Simulation summary

Within DFT-PBEsol, TiVGe2Si2 in F222 is found to have a density of states within about 0.2 eV of the Fermi level of 0.348 states/eV per atom.